Calculated properties

Pt2Si (I4/mmm), -2% uniaxial strain along [001] by HSE06 => frequency of the lowest Γ-point optical mode (negative values denote imaginary frequencies) 152.7 cm⁻¹
La3YS8 (lanthanum yttrium sulfide) (P1) by PET-OMat-S (machine-learned potential) => enthalpy of formation -1.81 eV/atom
Zr2VMo2 intermetallic (R-3m) by HISS => electronic DOS in a window of about ±0.2 eV centered on the Fermi energy 0.758 states/eV per atom
ordered HfSiTe0.5Se0.5 (P4mm) by HSE06 => calculated Eg 0.00 eV
La2Ge2S3OCl2 (Pm) by HSE06 => enthalpy of formation -1.72 eV/atom
graphite (C) (P63/mmc), +1.2% shear strain between [11-20] and [0001] by BEEF-vdW (remark: doubtful: it relaxed to a cell whose proportions differ from the given one's by over 8%) => calculated Eg 0.00 eV [measured: unstrained C (graphite, P63/mmc): band gap 0.0 eV (0 K)]
InTi2C (indium titanium carbide) (R3m), on the lattice of MgTi2C by PBEsol => electronic DOS in a window of about ±0.2 eV centered on the Fermi energy 0.383 states/eV per atom, mean magnitude of the group velocity on the Fermi surface 3.714 10⁵ m/s
BaSr2Mg6N6 (barium strontium magnesium nitride) (P-31m) by rVV10 (remark: doubtful: it includes the strain energy of another functional's geometry) => enthalpy of formation -0.79 eV/atom